gaseous Ru(CO)(PMe3), name: carbonyl(trimethylphosphine)ruthenium by ωB97X-D3(BJ) (remark: a ground state's spin is unsure) → r(Ru-C) (center to ligand) 1.763 Å, r(Ru-P) 2.153 Å, ∠C–Ru–P 85 deg
gas-phase ligand exchange Ru(CH3)Cp(CO)2 + Si2H6 → RuHCp(CO)2 + CH3SiH2SiH3 by ωB97X-D3(BJ) → distance between the Ru and C atoms of the reacting bond in the first reactant 2.12 Å, Mayer bond order in reactant 1 of the Ru–C bond involved in the reaction 0.94, first reactant's Hirshfeld charge on ruthenium 0.33 e, separation between the Si and H atoms of the second reactant's reacting bond 1.49 Å, Mayer bond order of the second reactant's reacting silicon–hydrogen bond 0.95, Hirshfeld partial charge on Si at the reaction site of the second reactant 0.2 e
reactant complex of the gas-phase ligand exchange Ru(C2H5)Cp(CO)2 + AlCl3 → Ru(C2H5)Cl(CO)2 + AlCpCl2, spin singlet by ωB97X-D3(BJ) → Ru-C bond length (bond that breaks during the reaction) 2.23 Å, ruthenium-carbon bond order from Mayer analysis for the bond that the reaction breaks 2.06, Al-Cl bond length (bond that breaks during the reaction) 2.12 Å, aluminum-chlorine bond order from Mayer analysis for the bond that the reaction breaks 1.11, Ru–Cl separation for the bond created by the reaction 4.48 Å, MBO of the Ru–Cl bond that forms in the reaction 0.00